First-principles data

vdW-DF2 predicts that Sn₂GeSe₆ (R3̄, rhombohedral) has an atomic volume of 29 A^3/atom.
DFT (PBEsol) gives CaAu₄Ag₂ (I4/mmm, tetragonal) a compression modulus of 112 GPa.